DFT results

compound; case; functional; remark; thermochemical threshold energy at 0 K [eV]
gas-phase EI fragmentation pathway CH2FCHF + e⁻ → [CH2F]⁺ + CHF + 2e⁻; parent molecule: 1,2-difluoroethyl radical; CCSD(T)//ωB97X-D3(BJ); not checked against measurements; 12.68
gas-phase reaction e + PtOCl → PtO + Cl⁺ + 2e; -; r²SCAN-D4//ωB97X-D3(BJ); "not checked against measurements; a ground state's spin is unsure"; 16.55
gas-phase reaction e + Fe(CO)4 → CO⁺ + Fe(CO)3 + 2e; -; PBE0-D3(BJ)//ωB97X-D3(BJ); "not checked against measurements; a ground state's spin is unsure"; 15.42
H-loss channel forming CHF2CHCF3⁻ in DEA to gaseous CF3CH2CHF2; parent molecule: 1,1,1,3,3-pentafluoropropane; CCSD(T)//ωB97X-D3(BJ); not checked against measurements; 2.11
gas-phase DI channel e⁻ + AsClBr → 2e⁻ + AsBr⁺ + Cl; -; B2GP-PLYP-D3(BJ)//ωB97X-D3(BJ); not checked against measurements; 11.77
gas-phase dissociative electron attachment e⁻ + (SiMeCl2)2 → CH3SiClSiCl2CH3 + Cl⁻; parent molecule: 1,1,2,2-tetrachloro-1,2-dimethyldisilane; CCSD(T)//ωB97X-D3(BJ); not checked against measurements; 1.19
gas-phase dissociative ionization e⁻ + Sn(NEtMe)3 → Sn(NEtMe)2 + NEtMe⁺ (rearranged) + 2 e⁻; -; PBE0-D3(BJ)//ωB97X-D3(BJ); not checked against measurements; 6.04
gas-phase dissociative electron attachment e⁻ + RhCp → Rh⁻ + Cp; -; r²SCAN-D4//ωB97X-D3(BJ); "not checked against measurements; an atom's spin-orbit lowering may be too small"; 2.11
the gas-phase dissociative electron attachment e⁻ + InH2(OSiMe3) → InH2⁻ + OSiMe3; -; CCSD(T)//ωB97X-D3(BJ); not checked against measurements; 2.86
the gas-phase dissociative ionization e⁻ + BCl2(NHMe) → BCl(NHMe)⁺ + Cl + 2 e⁻; -; B2GP-PLYP-D3(BJ)//ωB97X-D3(BJ); not checked against measurements; 11.68
gas-phase dissociative electron attachment e⁻ + Si(CH2tBu)F3 → SiF3 + CH2tBu⁻; -; B2GP-PLYP-D3(BJ)//ωB97X-D3(BJ); not checked against measurements; 4.12
the gas-phase dissociative ionization e⁻ + Sn(O)H → SnH + O⁺ + 2 e⁻; -; PBE0-D3(BJ)//ωB97X-D3(BJ); not checked against measurements; 17.39
gas-phase reaction e + C2HF5 → CHF2⁺ + CF3 + 2e; parent molecule: pentafluoroethane; PBE0-D3(BJ)//ωB97X-D3(BJ); -; 12.64
gas-phase dissociative ionization e⁻ + C6H5Br → Ph⁺ + Br + 2 e⁻; parent molecule: bromobenzene; CCSD(T)//ωB97X-D3(BJ); -; 11.71
gas-phase dissociative ionization e⁻ + Hacnac → CH3NHC(CH3)CHCO + CH3⁺ + 2 e⁻; parent molecule: 4-methylamino-3-penten-2-one; r²SCAN-D4//ωB97X-D3(BJ); -; 13.54
the gas-phase dissociative ionization e⁻ + MeCpH → MeCp⁺ + H + 2 e⁻; parent molecule: 1-methylcyclopentadiene; B2GP-PLYP-D3(BJ)//ωB97X-D3(BJ); "this method's mean absolute error is over its lab check's limit; a ground state's spin is unsure"; 11.23
gas-phase dissociative electron attachment e⁻ + CuCl(NCMe) → CuCl⁻ + MeCN; NCMe: acetonitrile; ωB97M-V//ωB97X-D3(BJ); not checked against measurements; 0.41
H-loss channel forming SnI3⁻ in DEA to gaseous SnHI3; -; B2GP-PLYP-D3(BJ)//ωB97X-D3(BJ); not checked against measurements; -1.34
the gas-phase dissociative electron attachment e⁻ + GeOCl → GeCl⁻ + O; -; r²SCAN-D4//ωB97X-D3(BJ); not checked against measurements; 2.89
gas-phase ion-pair formation e⁻ + SiMe(NEt2) → SiMe⁻ + NEt2⁺ (rearranged) + e⁻; -; B2GP-PLYP-D3(BJ)//ωB97X-D3(BJ); not checked against measurements; 8.30
the gas-phase dissociative ionization e⁻ + GeCl3(NEtMe) → GeCl2(NEtMe)⁺ + Cl + 2 e⁻; -; ωB97M-V//ωB97X-D3(BJ); not checked against measurements; 11.09
electron-induced heterolysis Si(OH)3 → Si(OH)2⁺ + OH⁻ in the gas phase; -; B2GP-PLYP-D3(BJ)//ωB97X-D3(BJ); not checked against measurements; 10.66
Cl-loss channel forming MnO2⁻ in DEA to gaseous MnO2Cl; -; ωB97M-V//ωB97X-D3(BJ); "not checked against measurements; unsure, as CCSD(T) disagrees; a ground state's spin is unsure"; 0.58
gas-phase dissociative electron attachment e⁻ + BMe3(OH2) → BMe2(OH2) + CH3⁻; -; r²SCAN-D4//ωB97X-D3(BJ); not checked against measurements; 4.03